Computed values

Calculations on Ca2Cu6P5 [I4/mmm] with r²SCAN yield a density of states at the Fermi energy of 0.17 per eV per atom.
Calculations on La2 Mn1 Ni2 [Immm, orthorhombic] with r²SCAN yield a density of states at the Fermi energy of 0.77 per eV per atom.